Within r²SCAN, Ir2 Mo1 Ta1 (I4/mmm, no. 139) is found to have a Re(ε) at 633 nm of 11 and an Im(ε) at 633 nm of 28.
Within r2SCAN+rVV10, Hf1 Pu1 Rb2 Te4 (P2/m, no. 10) is found to have a ⟨q_Bader⟩(Rb) of 0.76 e, a ⟨q_Bader⟩(Pu) of 1.47 e, a ⟨q_Bader⟩(Hf) of 1.79 e and a ⟨q_Bader⟩(Te) of -1.20 e.
BaSrSn4 (P2/m) was studied in r²SCAN, where its size of the Sr NMR quadrupolar coupling CQ equals 16.8 MHz and its highest nuclear quadrupole resonance frequency of strontium equals 2.76 MHz.
Na3InF6 (R-3) was studied in r²SCAN, where its hole effective mass in the ab plane equals 23 m_e and its c-axis hole effective mass equals 13 m_e.